DFT results

Formula	Symmetry	System	Method	Remark	Result
2H-MoS2	P63/mmc	Cl on S's site, net spin 0 μB at charge +1 and 1 μB at charge 0	r²SCAN	from an extrapolated curve; such barriers missed their lab check, and real ones can be far lower	height of the crossing point above the initial-state minimum in the configuration coordinate diagram, hole capture at q = 0 0.15 eV
Mg substituting for Si at the coincidence interface of Si-terminated CoSi2(111) with β-Si3N4(0001)	-	substituting for Si 0.7 Å from the interface plane, one solute atom per 0.49 nm², matched at 4:1 surface cells, rotated by 0°, Si3N4 strained by -1.2% and -1.2%	r²SCAN	not checked against measurements; an idealized interface, with no sites tried inside the Si3N4; depends on the coverage, as the cell is narrow	segregation energy relative to a substitutional site in bulk CoSi2 (negative = favorable segregation) -0.60 eV
h-boron nitride	-	Mg–Mg complex (MgB–MgB), at the measured lattice, charge 0, atom: Mg with 5 N at 1.95 to 2.43 Å and 2 B at 2.34 to 2.43 Å, part of the defect	PBEsol ΔSCF on r²SCAN geometries	such values missed their lab check, which had only other elements; the frozen core may make Mg's shifts 10 to 20% too large	Mg 2p core-level shift with respect to Mg_B in the -1 charge state 2.65 eV
GaAl3P4	P-43m	Nb on Al's site, an ordered alloy	HSE06	-	minimum Nb–P interatomic distance in charge state +2 2.40 Å; displacement of Nb from the lattice site in charge state +2 0.02 Å; minimum Nb–P interatomic distance in charge state +1 2.42 Å; displacement of Nb from the lattice site in charge state +1 0.02 Å; minimum Nb–P interatomic distance in charge state 0 2.45 Å; displacement of Nb from the lattice site in charge state 0 0.01 Å